Simulation summary

Crystal, System, Theory, Remark, Result
α-cristobalite SiO2(101) with 4.9 single Si-OH groups per nm², "reaction O-SiH2(NEt2)* + N2O → O-SiH(NEt2)(OH)* + N2 (oxidant's insertion; following O-H* + SiH2(NEt2)2 → O-SiH2(NEt2)* + HNEt2; the grafted Si is bonded to one O of the surface), in-plane supercell area 1.63 nm²", r2SCAN+rVV10, not checked against measurements, E_a from the adsorbed state 2.02 eV; E_TS relative to separated reactants 1.76 eV; reverse barrier from the adsorbed products 5.96 eV; overall energy barrier including desorption (largest rise from any state to a later one) 2.02 eV
amorphous Al2O3 with 7.2 OH/nm², "reaction O-H* + AsH3 → O-AsH2* + H2, in-plane cell area 1.11 nm²", ωB97M-V//r2SCAN+rVV10, r2SCAN+rVV10 missed its lab check on barriers; a lower path may exist; one patch of a glass that a learned potential made; the slab has a lower form, activation barrier relative to the adsorbed state 2.23 eV; E_TS relative to the separated reactants 1.82 eV
Cl-terminated Si(111), "reaction SiCl2(g) + Cl* → SiCl3* (insertion in a surface bond) at a surface Si atom, in-plane supercell area 1.15 nm²", rev-vdW-DF2//r2SCAN+rVV10, not checked against measurements, "E_a from the adsorbed state 0.94 eV; E_TS relative to separated reactants 0.68 eV; ΔE‡_rev 1.30 eV; overall activation energy, largest rise from any state to a later one 0.94 eV"
otherwise H-covered 4H-SiC(0001), "reaction SiH3* + H* → SiH2* + H2(g) (elimination from an adsorbed fragment; the group's H leaves with the other site's H, and its Si atom bonds to that site) at two neighbouring top atoms (Si-SiH3 and Si-H), 0.98 nm² cell", RPBE//r2SCAN+rVV10, not checked against measurements, reaction barrier 2.93 eV; reverse barrier from the adsorbed products 1.77 eV
"otherwise uncovered Si0.5Ge0.5(001)-2×1, commensurate with the silicon lattice at −2.0% strain", "reaction Ge2H5* → GeH2* + GeH3* (decomposition of an adsorbed fragment; the group's GeH3 moves to a surface Si atom that is two bonds from its site, and its Ge atom bonds to a surface Si atom that is bonded to its site) at the two atoms of one dimer (Si-Ge2H5 and Si-H), in-plane supercell area 2.36 nm²", r2SCAN+rVV10, this method missed its lab check on barriers; one random arrangement of the alloy; the saddle covers only part of the step, ΔE‡ 2.16 eV
"hydroxylated monoclinic ZrO2(-111), with 4.5 bridging OH per nm²", "reaction O-H* + (O)2Zr(C5H5)(NMe2)* → (O)3Zr(C5H5)* + HNMe2 (later ligand exchange; following O-H* + ZrCp(NMe2)3 → O-Zr(C5H5)(NMe2)2* + HNMe2 and then O-H* + O-Zr(C5H5)(NMe2)2* → (O)2Zr(C5H5)(NMe2)* + HNMe2; the grafted Zr is bonded to three O of the surface), 1.33 nm² cell", RPBE//r2SCAN+rVV10, r2SCAN+rVV10 missed its lab check on barriers, ΔE‡ 1.01 eV; reverse barrier from the adsorbed products 0.92 eV; overall energy barrier including desorption (largest rise from any state to a later one) 1.01 eV
"aminated monoclinic HfO2(001), with 3.8 bridging NH2 and 3.8 bridging OH per nm²", "etch step *Hf + *OH + HF(g) + H2O(g) → *Hf-F + H2O(g) + H2O(g) (HF turning OH into H2O, with H2O as the proton's relay), 1.06 nm² cell", r2SCAN+rVV10, "not checked against measurements; a barrierless path may exist; the surface is metastable, as it has a lower form", E_a from the adsorbed state 0.09 eV; transition state energy with respect to the separated reactants -1.17 eV
amorphous InGaZnO4 with 6.9 OH/nm², "reaction O-AlCl2* + H2O → O-AlCl(OH)* + HCl (co-reactant's ligand exchange; following O-H* + AlCl3 → O-AlCl2* + HCl; the grafted Al is bonded to one O and one OH of the surface), in-plane supercell area 1.16 nm²", RPBE//r2SCAN+rVV10, r2SCAN+rVV10 missed its lab check on barriers; a higher saddle may lie on the way; one patch of a glass that a learned potential made; the barrier may be largely the molecule's release from another site, E_a from the adsorbed state 0.89 eV; E_TS relative to separated reactants 0.58 eV; reverse barrier from the adsorbed products 0.33 eV; overall energy barrier including desorption (largest rise from any state to a later one) 0.89 eV
H-covered 2×2 InN(0001) with adsorbed N adatoms, "reaction In(CH3)3(g) + H* → In(CH3)2* + CH4(g) (exchange with a surface group; the molecule's C atom bonds to the surface group's H atom, and the rest of the molecule stays on the surface) at a surface N adatom, in-plane supercell area 1.30 nm²", HSE06-D3(BJ)//r2SCAN+rVV10, not checked against measurements, E_a from the adsorbed state 1.21 eV; E_TS relative to separated reactants 0.34 eV; reverse barrier from the adsorbed products 1.52 eV; overall energy barrier including desorption (largest rise from any state to a later one) 1.21 eV
(2×1)-reconstructed Ge(100) surface with each dimer atom capped by a single Cl, "etch step (*Ge)2(*GeCl)GeCl + H2O(g) → (*Ge)2GeCl(OH) + *GeHCl (H2O breaking the Ge-Ge dimer bond), A_cell = 1.28 nm²", HSE06-D3(BJ)//r2SCAN+rVV10, r2SCAN+rVV10 missed its lab check on barriers, "E_a (from the adsorbed state) 1.36 eV; TS energy relative to isolated reactants 1.05 eV; backward activation energy E_a,b 0.35 eV; overall activation energy (maximum energy increase from any state to any subsequent state) 1.36 eV"
AlN(0001) with 0.75 ML NH2 + 0.25 ML NH3 on the surface Al atoms, "reaction N-H* + Hf(NO3)4 → N-Hf(NO3)3* + HNO3, in-plane cell area 1.00 nm²", optB88-vdW//r2SCAN+rVV10, r2SCAN+rVV10 missed its lab check on barriers; a higher saddle may lie on the way; the adsorbed molecule has a nearly broken bond; the polar slab has an unscreened field, activation barrier relative to the adsorbed state 1.78 eV
clean molybdenum (110) surface, "reaction C5H14NSi* + H2O → SiMe3(NMe2) + OH* at a full inhibitor layer of (dimethylamino)trimethylsilane (bound by SiMe3(NMe2) → SiC5H14N* + ½ H2; 2.0 per nm²), in-plane cell area 1.54 nm²", RPBE//r2SCAN+rVV10, r2SCAN+rVV10 missed its lab check on layers' densities and losses; includes a rearrangement of the surface, activation barrier relative to the adsorbed state 0.41 eV
(0001) surface of LaF3, "ligand transfer F* + AlCl(CH3)2 → CH3* + AlFCl(CH3), which hands CH3 to a top La atom (originally bonded to 9 F), 1.33 nm² slab cell", ωB97M-V//r2SCAN+rVV10, r2SCAN+rVV10 missed its lab check on barriers; a higher saddle may lie on the way; a lower path may exist, E_a from the adsorbed state 2.26 eV; transition state energy with respect to the separated reactants 0.34 eV; energy barrier of the back reaction from an intermediate 0.21 eV; overall barrier including desorption (largest rise from any state to a later one) 2.96 eV
clean tungsten (110) surface, "reaction WCl5 → WCl4* + Cl* at a full inhibitor layer of acetic acid (bound by AcOH → C2H3O2* + ½ H2; 7.4 per nm²), less one molecule per cell,, in-plane cell area 1.48 nm²", rev-vdW-DF2//r2SCAN+rVV10, "not checked against measurements; the adsorbed precursor is ionized, so this holds only at about one per cell; the inhibitors move aside, over an unknown barrier", activation barrier relative to the adsorbed state 2.06 eV
clean Si(001)-(2×1) surface with As as the topmost atomic layer, "reaction N (adatom) + As (top layer) → N (top layer) + As (adatom) (an adatom's exchange into the top layer), in-plane supercell area 2.36 nm²", rev-vdW-DF2//r2SCAN+rVV10, not checked against measurements, E_a from an intermediate 0.57 eV; ΔE‡_rev 1.41 eV
bare anatase TiO2(101), "etch step (*Cl)2(*O)(*OH)TiCl2 → the surface without it + TiCl4(g) (TiCl4 leaving; once the site has reacted with 4 HCl), 1.16 nm² cell", r2SCAN+rVV10, not checked against measurements; the saddle covers only part of the step; the saddle may be that of another motion, kinetic barrier 1.22 eV; reverse barrier from the adsorbed products 0.07 eV; overall barrier including desorption (largest rise from any state to a later one) 1.82 eV
pristine MgO(100), "etch step *MgBr + HBr(g) → *MgBr-Br + H (on 1 O) (HBr splitting its H-Br bond; once the site has reacted with 1 HBr), A_cell = 1.41 nm²", HSE06-D3(BJ)//r2SCAN+rVV10, not checked against measurements; a barrierless path may exist; a lower path may exist, E_a (from the adsorbed state) 0.29 eV; TS energy relative to isolated reactants -0.51 eV
GaN (0001) face covered with adsorbed hydrogen, "reaction SiH4(g) + H* → SiH3* + H2(g) (exchange with a surface group; the molecule's Si atom gives one of its own H atoms to the leaving group, and takes the surface's) at a surface Ga atom, H coverage of 3/4 monolayer, surface supercell of 1.05 nm²", HSE06-D3(BJ)//r2SCAN+rVV10, not checked against measurements; the saddle covers only part of the step, E_a from the adsorbed state 1.06 eV; E_TS relative to separated reactants 0.37 eV; reverse barrier from the adsorbed products 0.90 eV
"Cu2O(100) model of the Cu native oxide, with 5.6 bridging OH sites per nm²", "reaction Mo(MeCp)(CO)2(NO) → C8H6MoNO3* + H* (by C-H scission; Mo(MeCp)(CO)2(NO) = dicarbonyl(methylcyclopentadienyl)(nitrosyl)molybdenum), in-plane cell area 1.43 nm²", r2SCAN+rVV10, this method missed its lab check on barriers; a lower path may exist, activation barrier relative to the adsorbed state 1.60 eV; E_TS relative to the separated reactants 0.69 eV
"native oxide of tungsten, modeled as amorphous WO3 with 4.1 OH per nm²", "reaction Ru(EtCp)2 → Ru(EtCp)* + EtCp* (Ru(EtCp)2 = bis(ethylcyclopentadienyl)ruthenium), in-plane cell area 1.46 nm²", rev-vdW-DF2//r2SCAN+rVV10, r2SCAN+rVV10 missed its lab check on barriers; a higher saddle may lie on the way; one patch of a glass that a learned potential made; the saddle covers only part of the step, activation barrier relative to the adsorbed state 2.65 eV; E_TS relative to the separated reactants 1.68 eV
bare Ru(0001), "reaction iPrOH → C3H7O* + H* (by C-H scission; iPrOH = isopropanol), 1.01 nm² cell", RPBE//r2SCAN+rVV10, r2SCAN+rVV10 missed its lab check on barriers, activation barrier relative to the adsorbed state 0.89 eV; E_TS relative to the separated reactants 0.92 eV
"bare WC(0001), ending in W", "reaction [C6H5N]H* + Ru(EtCp)2 → [C6H5N]Ru(EtCp)* + EtCpH (Ru(EtCp)2 = bis(ethylcyclopentadienyl)ruthenium) at a full inhibitor layer of aniline (bound by aniline → C6H6N* + ½ H2; 3.4 per nm²), in-plane cell area 0.88 nm²", optB88-vdW//r2SCAN+rVV10, not checked against measurements; crowded by its periodic images, activation barrier relative to the adsorbed state 2.01 eV
clean platinum (111) surface, "reaction HfCp2Cl2 → Hf(C5H5)2Cl* + Cl* (HfCp2Cl2 = dichlorobis(cyclopentadienyl)hafnium), in-plane cell area 1.07 nm²", rev-vdW-DF2//r2SCAN+rVV10, "r2SCAN+rVV10 missed its lab check on barriers; a lower, reacted state exists; its electronic state is in doubt; the saddle covers only part of the step; the saddle may be that of another motion", activation barrier relative to the adsorbed state 0.29 eV
α-AlF3(01-12) at its fivefold-coordinated site, "ligand transfer F* + Al(CH3)3 → CH3* + AlF(CH3)2, which hands CH3 to a top Al atom (originally bonded to 5 F), 1.92 nm² slab cell", r2SCAN+rVV10, this method missed its lab check on barriers; a lower path may exist; no saddle was found, E_a from the adsorbed state 2.66 eV